DFT results

RbBaH3 (R-3, rhombohedral)
functional: r²SCAN+U ΔSCF, scaled to measurement
predicted lowest 4f → 5d excitation energy of Eu²⁺: 2.02 eV

barite-type strontium fluoroberyllate
functional: r²SCAN+U ΔSCF, scaled to measurement
predicted lowest 4f → 5d excitation energy of Eu²⁺: 3.66 eV